First-principles data

HSE06 predicts that PdAuF5 (space group P-1) has a calculated smallest valence-to-conduction band separation at the same k-point of 2.31 eV and a crystal density of 5.83 g/cm3.